crystal, symmetry, theory, magnetic moment [Bohr magnetons per atom]
Ba2CeFe2O6, R-3m, r2SCAN+U, 0.00
Ti₂Cu, Cmcm, DFT (r2SCAN), 0.00
EuNi(OH)2Cl2, P3m1, r2SCAN+U+rVV10, 0.62
Li₂Mn₃F₈, P-1, r2SCAN+U, 0.38